ordered Sn₀.₇₅Si₀.₂₅O₂ (Cmmm, #65), uniaxially strained by +3% along [001] / SevenNet-0 (machine-learned potential) / strain energy Es 9.032 meV per atom / uniaxial stress (tension positive) 8.371 GPa
Cu₂BaO₂ (I4₁/amd, #141), -1.5% equibiaxial strain in (100) / rigid-ion Morse (force field) / strain energy Es 3.542 meV per atom / mean in-plane stress (negative in compression) -2.447 GPa
In₈CuAg₃ (C222, #21), uniaxially strained by -0.8% along [100] / DFT (PBE) (remark: doubtful) / strain energy Es 0.222 meV per atom
ordered HgSe₀.₅Te₀.₅ (R3m, #160), uniaxially strained by -1% along [0001] / PBE+D3 / strain energy Es 0.474 meV per atom / uniaxial stress (tension positive) -0.424 GPa
PbGaTi₆ (P6̄m2, #187), uniaxially strained by +1% along [112̄0] / PET-OMat-S (machine-learned potential) / strain energy Es 0.197 meV per atom / uniaxial stress (tension positive) -0.235 GPa
SnO, 2D sheet, isotropic in-plane strain of +2.4% / MACE-MPA-0 (machine-learned potential) / strain energy Es 6.702 meV per atom / average in-plane stress (tensile positive) 1.172 N/m
Pt3PdSi4 (Pm), +1.2% biaxial strain in the (100) plane / SevenNet-l3i5 (machine-learned potential) / strain energy Es 2.612 meV per atom / mean in-plane stress (negative in compression) 2.255 GPa
Fe₂BiTiO₆ (R3, #146), +3.38% [112̄0]/[0001] shear strain / MACE-MPA-0 (machine-learned potential) (remark: not the ground state) / strain energy Es 1.012 meV per atom / shear stress τ 0.839 GPa
ordered Ta₁.₅Nb₁.₅Ga (Pmm2, #25), uniaxially strained by -2% along [100] / PET-OMAD-S (machine-learned potential) / strain energy Es 5.536 meV per atom / uniaxial stress (tension positive) -5.351 GPa
ordered Hg₀.₅Zn₀.₅S₀.₅Te₀.₅ (R3m, #160), uniaxially strained by +0.5% along [112̄0] / Stillinger-Weber (force field) / strain energy Es 0.126 meV per atom / uniaxial stress (tension positive) 0.306 GPa
PbSi₅N₈ (R3̄m, #166), +1.5% equibiaxial strain in (0001) / SevenNet-l3i5 (machine-learned potential) / strain energy Es 7.288 meV per atom / mean in-plane stress (negative in compression) 7.817 GPa
rutile TiO₂, +3% biaxial (100) strain at constant perpendicular cell length / DFT-LDA / strain energy Es 31.52 meV per atom / mean in-plane stress (negative in compression) 15.67 GPa
In2TeSe (P-6m2), +1.5% biaxial strain in the (0001) plane / DFT-LDA / strain energy Es 3.057 meV per atom / mean in-plane stress (negative in compression) 1.032 GPa
ordered Si₀.₅Ge₀.₅ (Pnma, #62), uniaxially strained by +3% along [010] / GFN1-xTB (tight binding) / strain energy Es 6.757 meV per atom / uniaxial stress (tension positive) 3.066 GPa
ordered Si₀.₂₅Ge₀.₇₅ (P3m1, #156), -0.75% equibiaxial strain in (0001) / DFT (r2SCAN) / strain energy Es 1.572 meV per atom / mean in-plane stress (negative in compression) -1.546 GPa
ordered Ga₁.₅Al₀.₅O₃ (Cm, #8), +1.6% [010] uniaxial strain, lateral dimensions fixed / PET-MAD-S 1.6+D3(BJ) (machine-learned potential) / strain energy Es 2.838 meV per atom / uniaxial stress (tension positive) 5.541 GPa